crystal; space group; method; formation energy [eV/atom]
RbNH2SO3; No. 61; r²SCAN; -1.2
Y4AlTe; No. 62; r²SCAN; -0.6
C29H29NO8S2; No. 1; r2SCAN+rVV10; -0.2
Ba3Sn2As4; No. 15; r2SCAN+rVV10; -1.0
Zr2Ir5Si3; No. 36; r²SCAN; -0.9
Rb4ScU3S8; No. 166; r2SCAN+rVV10; -1.8
RbAgPaTe3; No. 63; r2SCAN+rVV10; -1.0
ScGeNbO6; No. 102; r²SCAN; -2.8
Sr2Au4GaSi3; No. 115; r²SCAN; -0.5
LaHfTaO6; No. 163; r²SCAN; -3.6
Mn2Si4O11; No. 2; r2SCAN+U; -2.7
ScPd6In5; Cmmm; r²SCAN; -0.7
BiInCl4; No. 15; r2SCAN+rVV10; -1.1
chromic phosphate; No. 2; r2SCAN+U; -2.4
Y2ZnGa8; No. 123; r²SCAN; -0.4
CuAu6Sn; No. 12; r²SCAN; 0.0